Computed values

- Sc5CS4 (I4/m): r2SCAN EFG V_zz (C) 1.61 ×10²¹ V/m², EFG asymmetry parameter η at the C site 0.00, EFG V_zz (S) 1.24 ×10²¹ V/m², EFG asymmetry parameter η at the S site 0.35, unsigned quadrupole coupling constant (QCC) of S 2.08 MHz, highest NQR transition frequency for S 1.06 MHz
- lead tin chloride (PbSnCl4) (P21/c): r²SCAN+rVV10 EFG V_zz (Pb) 9.67 ×10²¹ V/m², EFG asymmetry parameter η at the Pb site 0.10, EFG V_zz (Sn) 3.67 ×10²¹ V/m², EFG asymmetry parameter η at the Sn site 0.15
- YSiSe3 (P21/c): r2SCAN EFG V_zz (Y) -4.89 ×10²¹ V/m², EFG asymmetry parameter η at the Y site 0.79, EFG V_zz (Si) -3.57 ×10²¹ V/m², EFG asymmetry parameter η at the Si site 0.28
- Mn-Cu-Zn compound Mn2CuZn12 (Pmmm): r2SCAN EFG V_zz (Mn) -3.83 ×10²¹ V/m², EFG asymmetry parameter η at the Mn site 0.42, unsigned quadrupole coupling constant (QCC) of Mn 30.6 MHz, highest NQR transition frequency for Mn 8.88 MHz, EFG V_zz (Cu) 1.28 ×10²¹ V/m², EFG asymmetry parameter η at the Cu site 0.91
- Sr-Cu-Al compound SrCu5Al7 (Imm2): r2SCAN EFG V_zz (Sr) -0.50 ×10²¹ V/m², EFG asymmetry parameter η at the Sr site 0.89, unsigned quadrupole coupling constant (QCC) of Sr 3.70 MHz, highest NQR transition frequency for Sr 0.575 MHz
- barium gold gallium silicide (Ba2Au3Ga4Si) (P-4m2): r2SCAN EFG V_zz (Ba) 3.50 ×10²¹ V/m², EFG asymmetry parameter η at the Ba site 0.94, unsigned quadrupole coupling constant (QCC) of Ba 20.0 MHz, highest NQR transition frequency for Ba 11.4 MHz, EFG V_zz (Si) -4.47 ×10²¹ V/m², EFG asymmetry parameter η at the Si site 0.00
- Ba2Sn3Bi4 (P-1): r²SCAN+rVV10 EFG V_zz (Ba) -2.11 ×10²¹ V/m², EFG asymmetry parameter η at the Ba site 0.17, unsigned quadrupole coupling constant (QCC) of Ba 12.1 MHz, highest NQR transition frequency for Ba 6.06 MHz
- Ni(VO)2(PO4)2·4H2O (I4/m): r²SCAN+U EFG V_zz (Ni) 6.01 ×10²¹ V/m², EFG asymmetry parameter η at the Ni site 0.00, unsigned quadrupole coupling constant (QCC) of Ni 23.5 MHz, highest NQR transition frequency for Ni 11.8 MHz, EFG V_zz (V) 10.8 ×10²¹ V/m², EFG asymmetry parameter η at the V site 0.00
- CuGa2AsTe2 (I-4m2): r²SCAN+rVV10 EFG V_zz (Te) -31.2 ×10²¹ V/m², EFG asymmetry parameter η at the Te site 0.48
- yttrium aluminum silicide (Y3AlSi3) (Cmcm): r2SCAN EFG V_zz (Al) -1.78 ×10²¹ V/m², EFG asymmetry parameter η at the Al site 0.23, unsigned quadrupole coupling constant (QCC) of Al 6.33 MHz, highest NQR transition frequency for Al 1.88 MHz
- Ca-Mg-Ga compound CaMg14Ga (Amm2): r2SCAN EFG V_zz (Ca) 1.06 ×10²¹ V/m², EFG asymmetry parameter η at the Ca site 0.57, unsigned quadrupole coupling constant (QCC) of Ca 1.04 MHz, highest NQR transition frequency for Ca 0.216 MHz, EFG V_zz (Ga) -5.81 ×10²¹ V/m², EFG asymmetry parameter η at the Ga site 0.06
- HgC4N2H4Cl2 (C2/m): r²SCAN+rVV10 EFG V_zz (H) 2.65 ×10²¹ V/m², EFG asymmetry parameter η at the H site 0.06, unsigned quadrupole coupling constant (QCC) of H 0.183 MHz, highest NQR transition frequency for H 0.140 MHz, EFG V_zz (Cl) -8.16 ×10²¹ V/m², EFG asymmetry parameter η at the Cl site 0.12
- Y-Mg-Pd-In compound YMgPd2In4 (Amm2): r2SCAN EFG V_zz (Y) 7.60 ×10²¹ V/m², EFG asymmetry parameter η at the Y site 0.78, EFG V_zz (Mg) -1.09 ×10²¹ V/m², EFG asymmetry parameter η at the Mg site 0.75, unsigned quadrupole coupling constant (QCC) of Mg 5.24 MHz, highest NQR transition frequency for Mg 1.44 MHz
- strontium magnesium copper germanide (SrMgCuGe2) (I-4m2): r2SCAN EFG V_zz (Sr) 2.00 ×10²¹ V/m², EFG asymmetry parameter η at the Sr site 0.00, unsigned quadrupole coupling constant (QCC) of Sr 14.7 MHz, highest NQR transition frequency for Sr 2.46 MHz, EFG V_zz (Mg) -0.77 ×10²¹ V/m², EFG asymmetry parameter η at the Mg site 0.00
- rubidium potassium indium chloride (RbKIn2Cl8) (I-4): r²SCAN+rVV10 EFG V_zz (Rb) -0.104 ×10²¹ V/m², EFG asymmetry parameter η at the Rb site 0.00, unsigned quadrupole coupling constant (QCC) of Rb 0.336 MHz, highest NQR transition frequency for Rb 0.168 MHz, EFG V_zz (K) 0.063 ×10²¹ V/m², EFG asymmetry parameter η at the K site 0.00
- Sc2ZnSi2 (P4/mbm): r2SCAN EFG V_zz (Sc) -2.09 ×10²¹ V/m², EFG asymmetry parameter η at the Sc site 0.97, unsigned quadrupole coupling constant (QCC) of Sc 11.1 MHz, highest NQR transition frequency for Sc 2.14 MHz, EFG V_zz (Zn) -0.90 ×10²¹ V/m², EFG asymmetry parameter η at the Zn site 0.00